When NaAl(CO₃)₂ [#148] is calculated with G₀W₀@r2SCAN, before the exciton, the computed band gap by G0W0, before the exciton is 8.91 eV.